At the PBEsol level, the (001) surface of HfMo2Si6 (space group C222) (6.5 Å film) shows a surface energy σ of 2.30 J m-2.
According to PW91, Zn substituting for Pt in pyrite-type PtBi2 (space group Pa-3) (25% Zn) has an electronic density of states near the Fermi level (within about 0.4 eV) of 0.510 states/eV per atom.
According to PBE, NiAs-type PtPb (112̄0) (t_film = 4.3 Å) has a work function of 4.04 eV.
According to PET-MAD-S 1.6 (machine-learned potential), Hf₂ZrN₄ (space group Fd3̄m) has a Hf₃N₄–Zr₃N₄ mixing energy (Fd3̄m endmembers as reference) of -12.61 meV atom⁻¹, an isotropic Poisson ratio (VRH) of 0.306, a v_L (polycrystal) of 6.285 km/s, a polycrystalline shear wave velocity of 3.324 km/s and a θ_D^el of 467.9 K.
At the PW91 level, CsI₃ (001) (space group Pnma) (t_film = 5.2 Å) shows an electron affinity of 4.12 eV.
At the r2SCAN level, beta-Sn₃N₄ (0001) (t_film = 8.6 Å) shows a calculated bandgap energy of 0.32 eV. In the lab, bulk Sn3N4 (γ, spinel, Fd-3m) shows a band gap of 1.55 eV.
At the PBEsol level, Cs₂AgInBrCl₅ (space group I4mm) shows a modulus of rigidity (Hill average) of 11.94 GPa, a Hill-averaged Young's modulus of 31.80 GPa, a Γ-point frequency of the computational cell's topmost phonon branch of 265.1 cm-1, a Cs₂AgInBr₆–Cs₂AgInCl₆ mixing energy (Fm3̄m endmembers as reference) of 3.429 meV atom⁻¹, an isotropic Poisson ratio (VRH) of 0.332 and a v_L (polycrystal) of 3.318 km/s.
At the PBE level, CaAgCoAs₂ (space group I4̄m2) shows an a-axis length of 4.182 Å and a c lattice constant of 10.94 Å.
At the PBE+D3(BJ) level, HfZrV₂S₈ (space group C2/m) shows an average distance from Hf to its 6 nearest neighbors of 2.505 Å and an average distance from Zr to its 6 nearest neighbors of 2.523 Å.
According to PBEsol, a neutral nitrogen interstitial in GeSi₂N₄ (space group Cc) (relative to the pure elements, supercell of 28 atoms) has a formation energy E_f of 3.87 eV.
According to rVV10, a (10-10) film of InSb (about 12 Å thick) has an electron affinity of 4.12 eV.
According to PBE, rock salt ScP (remark: doubtful) has an electronic density of states near the Fermi level (within about 0.4 eV) of 0.134 states/eV per atom.